Simulation summary

r²SCAN+rVV10 predicts that C2H12Cl4N6Zn [P-1] has an electron density of states mass of 0.61 m_e, an effective density of conduction states at 300 K of 1.2e+19 per cm³, a distance to the next conduction band of 0.37 eV, a hole mass of 2.8 m_e, a hole density of states mass of 7.2 m_e and an effective density of valence states at 300 K of 4.8e+20 per cm³.
r²SCAN predicts that Zn3InGaO6 [R3m] has an electron density of states mass of 0.22 m_e, an effective density of conduction states at 300 K of 2.7e+18 per cm³, a distance to the next conduction band of 1.56 eV, a hole mass of 2.2 m_e, a hole density of states mass of 4.2 m_e and an effective density of valence states at 300 K of 2.2e+20 per cm³.